First-principles data

formula, symmetry, case, theory, remark, "adsorption energy per O atom (against ½ O2, negative if bound, without zero-point energy) [eV]"
MoP, P6̄m2, "freestanding 0.84 nm thick membrane with (101̄0) surface orientation, made, asymmetric slab of 6 atomic layers, ordered O adlayer (9.7 atoms/nm²) on the P-terminated top surface", r²SCAN, not checked against measurements, -2.09
NbAs, I41md, "free-standing 0.69 nm thick (100) film, 4 atomic layers, with 2.4 O atoms/nm² adsorbed in an ordered layer on the top face", RPBE on rescaled r²SCAN geometries, not checked against measurements, -4.86